DFT results

[rev-vdW-DF2] the reaction Rh(cyclo[C(CHCH3)CHCHCHCH])(chd)* → Rh(chd)* + cyclo[C(CHCH3)CHCHCHCH]* on Rh(111), chd: 1,3-cyclohexadiene (remark: this method missed its lab check; the barrier may be far too high, as the path may not begin at the reactant's lowest pose; the saddle is mainly another motion than the bond's breaking): forward activation barrier from the adsorbed reactant = 0.67 eV
[transition-state theory on optB88-vdW//r2SCAN+rVV10] amorphous Al2O3 with 7.2 OH per nm², reaction O-H* + Mo(PhEt)2 → O-Mo(PhEt)(PhEt·H)* (Mo(PhEt)2 = bis(ethylbenzene)molybdenum) at a full inhibitor layer of acetylacetone (enol) (bound by Hacac + OH* → C5H7O2* + H2O; 3.6 per nm²), less one molecule per cell,, 1.11 nm² cell, gas at 10 Pa (remark: not checked against measurements; a lower path may exist; an unconfirmed saddle; crowded by its periodic images; one patch of a glass that a learned potential made; the slab has a lower form; with estimated vibrations): log10 of the forward rate constant from the adsorbed state (s⁻¹) at 250 °C = -16.0